Task: estimate the rev-vdW-DF2 result for a free-standing 2D crystal of Fe2AsI (P4mm) (N = 4 layers) (remark: doubtful).
Answer: WF 5.3 eV

Q: What does PBE give for a film with its surfaces parallel to the (11-20) planes of HfSn (approximately 8 Å thick, with Rh on the outermost Hf sites)?
A: The WF is 4.2 eV.

Task: estimate the AM05 result for a (010) slab of CoNiAlAs (Pmc21) (17.1 Å thick).
Answer: WF 4.1 eV

Q: What does PW91 give for a (001) slab of B1 NbC (11.2 Å thick)?
A: The WF is 3.7 eV.
In experiments on NbC (Fm-3m), the work function is 3.8 eV.

Q: What does LDA give for a film with its surfaces parallel to the (0001) planes of Ni2In3 (thickness ≈ 10 Å)?
A: The WF is 4.4 eV.

Q: What does r2SCAN+SOC give for a (100) slab of ThSbTe (P4/nmm) (10.9 Å thick)?
A: The WF is 4.0 eV.

Q: What does r2SCAN give for Br substituting for S in a sheet of MoS2 (1 in 24) (remark: doubtful)?
A: The WF is 4.5 eV.

Q: What does r2SCAN+D3(BJ) give for a free-standing 2D crystal of VS2 (P-3m1) (N = 4 layers)?
A: The WF is 5.6 eV.

Q: What does r2SCAN give for a (110) slab of Fe3CoB2 (Fmm2) (8.8 Å thick) (remark: doubtful)?
A: The WF is 4.2 eV.

Task: estimate the PBE result for a (100) slab of TiNbO4 (Cmmm) (6.7 Å thick).
Answer: WF 4.7 eV

Q: What does SCAN give for a (11-20) slab of BaAlSi (P-6m2) (4.3 Å thick)?
A: The WF is 3.1 eV.

Task: estimate the PBEsol result for the (110) surface of NaBi (P4/mmm) (9.6 Å film).
Answer: WF 3.1 eV

Q: What does PBEsol give for a (100) slab of CaGa (Cmcm) (3.9 Å thick)?
A: The WF is 2.4 eV.

Task: estimate the PBEsol result for a (11-20) slab of CaMgSi (P-6m2) (11.4 Å thick).
Answer: WF 3.8 eV

Q: What does PBEsol give for the (100) surface of InGa2Sb3 (Imm2) (6.6 Å film)?
A: The WF is 4.6 eV.

Q: What does r2SCAN give for Cd substituting for In in a sheet of InSe (1 in 16)?
A: The WF is 5.7 eV.

Task: estimate the PBE result for a (010) slab of Ta2WMo2 (Fmmm) (4.6 Å thick).
Answer: WF 4.8 eV

Task: estimate the PBEsol result for a (001) slab of NaCl-type SnAs (14.3 Å thick).
Answer: WF 4.3 eV

Q: What does r2SCAN give for a (10-10) slab of TiS (P63/mmc) (13.8 Å thick)?
A: The WF is 3.9 eV.

Q: What does PBEsol give for a sulfur-for-bromine substitution in a sheet of AuBr (site fraction 1/18)?
A: The WF is 5.1 eV.

Task: estimate the PBEsol result for a (10-10) slab of BaTaS3 (P63/mmc) (17.7 Å thick).
Answer: WF 3.1 eV

Task: estimate the PBE+SOC result for a (001) slab of rock salt LaSe (Fm-3m) (9.2 Å thick).
Answer: WF 2.4 eV

Task: estimate the vdW-DF-C09 result for a (001) slab of YIn2N3 (Immm) (10.0 Å thick).
Answer: WF 4.8 eV

Task: estimate the LDA result for a (10-10) slab of TiMoN2 (P-3m1) (4.9 Å thick).
Answer: WF 4.6 eV

Task: estimate the r2SCAN result for a free-standing 2D crystal of 1T-TiSe2 (layer number N = 1) (remark: doubtful).
Answer: WF 5.4 eV

Q: What does PBEsol give for the (100) surface of YPt2Si2 (P4/nmm) (4.2 Å film)?
A: The WF is 4.4 eV.

Task: estimate the PBE result for a (100) slab of Ni3Fe (I4/mmm) (7.1 Å thick).
Answer: WF 4.6 eV

Task: estimate the PBE result for a film with its surfaces parallel to the (101) planes of CuO (approximately 8 Å thick, with Se on the outermost O sites).
Answer: WF 5.0 eV

Task: estimate the PBE result for a (10-10) slab of W2Ni3Si Laves phase (12.3 Å thick).
Answer: WF 4.7 eV

Q: What does PBE give for Pb substituting for Al (next to 1 Al and 3 Te) in a sheet of Al2TeSe (1 in 18) (remark: doubtful)?
A: The WF is 4.1 eV.

Q: What does PBE+D4 give for a free-standing 2D crystal of AgF2 (P21/c) (layer number N = 1)?
A: The WF is 7.2 eV.

Q: What does r2SCAN give for a (010) slab of TaNb2WO8 (Cmm2) (10.5 Å thick)?
A: The WF is 4.1 eV.